r2SCAN run on symmetric Σ7 (321)[-111] tilt grain boundary in RuAl (CsCl structure) decorated with P on Ru sites, 1.0 solute atoms per nm² finished: minimum P-Ru internuclear distance = 2.45 Å, minimum P-Al internuclear distance = 2.49 Å, Bader charge of the P solute = -1.27 e, GB expansion along the plane normal, referenced to the clean GB = 0.02 Å